First-principles data

* PtAl2 in Fm-3m, fluorite lattice, [111] tensile loading under constant 8 GPa hydrostatic confinement, all other strains free to relax, stress and strain as increments from the hydrostatic preload: r²SCAN (remark: past the first instability in r2SCAN) d(Pt–Al) of the most stretched bond at tensile strain ε = 37.5% 3.271 Å